Computed values

[PBEsol] Al (aluminum) (No. 225), compressed along the [110] axis, cell otherwise free to relax (remark: past the first instability in r2SCAN): true compressive stress (at 14% compressive strain) = 33.4 GPa, true compressive stress (at 16% compressive strain) = 43.3 GPa, true compressive stress (at 18% compressive strain) = 54.9 GPa, true compressive stress (at 20% compressive strain) = 68.7 GPa, true compressive stress (at 22% compressive strain) = 85.1 GPa, true compressive stress (at 24% compressive strain) = 104.0 GPa